Q: What does DFT-PBE give for BaCuB2O5 (C2) (+1.5% biaxial strain in the (001) plane)?
A: The net magnetization is 0.11 μB/atom.

Q: What does DFT-PBE give for L12 MnPt3 (Pm-3m, No. 221) (under an applied pressure of 6 GPa)?
A: The net magnetization is 1.06 μB/atom.
Experiment gives MnPt3 (Cu3Au type, Pm-3m) at ambient pressure a saturation moment per atom of 1.01 μB (0 K, ordered state).

Q: What does DFT-PBE give for CoNiCu (Imm2)?
A: The net magnetization is 0.76 μB/atom.

Task: estimate the DFT-PBEsol result for MoReS4 (P-6m2, No. 187) (constrained to the MoReSe4 lattice).
Answer: net magnetization 0.06 μB/atom

Task: estimate the DFT-PBEsol result for FeCoNi2B4 (Pmm2, No. 25).
Answer: net magnetization 0.15 μB/atom

Q: What does DFT (LDA) give for double perovskite Ba2MnMoO6 (Fm-3m)?
A: The net magnetization is 0.45 μB/atom.

Q: What does DFT-r2SCAN give for HfV2SnO8 (I-42m, No. 121)?
A: The net magnetization is 0.17 μB/atom.

Task: estimate the PBE+U result for Zn4RhFeO7 (P63/mmc, No. 194).
Answer: net magnetization 0.37 μB/atom

Task: estimate the DFT-PBEsol result for MnFe3Ni4 (P2/m, No. 10) ((001) biaxial strain, ε = +0.75%).
Answer: net magnetization 1.51 μB/atom

Task: estimate the DFT-PBE result for Zr5VN6 (C2/m, No. 12).
Answer: net magnetization 0.13 μB/atom

Q: What does PBE+D3(BJ) give for MoVS2Te2 (P3m1, No. 156) (under uniaxial strain of -1.5% in the [1-100] direction)?
A: The net magnetization is 0.12 μB/atom.

Task: estimate the PBE+U result for TlCrSiO4 (P213, No. 198).
Answer: net magnetization 0.43 μB/atom

Q: What does DFT-PBE give for RuCo2Cu (Cm) (+3% biaxial strain in the (100) plane, other dimensions held)?
A: The net magnetization is 0.99 μB/atom.

Task: estimate the DFT-PBE result for C15 NbCo2 (Fd-3m, No. 227) ((001) biaxial strain, ε = +3%) (remark: doubtful).
Answer: net magnetization 0.20 μB/atom

Q: What does DFT-PBE give for Ni2H (R-3m) (-0.5% uniaxial strain along [0001])?
A: The net magnetization is 0.14 μB/atom.

Task: estimate the r2SCAN+rVV10 result for EuSnN2 (P3m1, No. 156).
Answer: net magnetization 1.66 μB/atom

Task: estimate the PW91 result for RuRhCo2 (P3m1, No. 156) (+1.5% equibiaxial strain in (0001), other strain components zero).
Answer: net magnetization 0.77 μB/atom

Task: estimate the DFT (LDA) result for MnPTe3 (C2/m, No. 12).
Answer: net magnetization 0.00 μB/atom

Q: What does PBE+U give for Cu2CoVF7 (Imma, No. 74)?
A: The net magnetization is 0.09 μB/atom.

Task: estimate the DFT-PBEsol result for YBaCuRuO5 (P4mm, No. 99) ((001) biaxial strain, ε = +0.8%) (remark: doubtful).
Answer: net magnetization 0.06 μB/atom

Q: What does DFT-PBE give for Mo3FeN4 (P2/m, No. 10) (under uniaxial strain of -1.5% in the [010] direction)?
A: The net magnetization is 0.35 μB/atom.

Task: estimate the DFT-r2SCAN result for L10 FeNi (P4/mmm) (-1% biaxial strain in the (001) plane).
Answer: net magnetization 1.69 μB/atom
As measured, unstrained Fe0.5Ni0.5 (alloy, Fm-3m) has a saturation moment per atom of 1.56 μB (single crystal, 300 K, disordered, volume magnetization).

Task: estimate the TPSS result for Fe2PtNi9 (Cmmm, No. 65).
Answer: net magnetization 0.98 μB/atom

Task: estimate the AM05 result for Mo4AlS8 (F-43m, No. 216) (remark: doubtful: the smearing may have much effect on the result).
Answer: net magnetization 0.00 μB/atom